Calculated properties

We ran PBEsol on HSE06 geometries on a carbon–silicon divacancy (Vac$_{\mathrm{C}}$–Vac$_{\mathrm{Si}}$) in 4H-silicon carbide (P6$_3$mc) (4H polytype, charge -1, spin 1/2, on the quasi-cubic site of C and the quasi-cubic site of Si, about Cs symmetry) (remark: a mean over unlike nuclei or directions) and found that its net spin magnetization summed over all C sites is 0.93 electrons and its net spin magnetization summed over all Si sites is 0.07 electrons.
We ran r2SCAN on HSE06 geometries on C replacing Si paired with Ge replacing Si (C$_{\mathrm{Si}}$–Ge$_{\mathrm{Si}}$) in quartz (silica) (P3$_2$21) (charge +1, spin 1/2, about C1 symmetry) and found that its net spin magnetization summed over all C sites is 0.00 electrons, its net spin magnetization summed over all Ge sites is 0.00 electrons, its net spin magnetization summed over all O sites is 1.01 electrons and its net spin magnetization summed over all Si sites is -0.01 electrons.